LDA gives a two-dimensional crystal of gallium selenide (GaSe) (remark: doubtful) a harmonic average of the effective mass of holes over crystal directions of 3.175 m_0.
GGA-PBEsol gives TiHf<sub>2</sub>O<sub>6</sub> (No. 71) a lowest optical phonon frequency at Γ (imaginary shown as negative) of -191.2 cm^-1.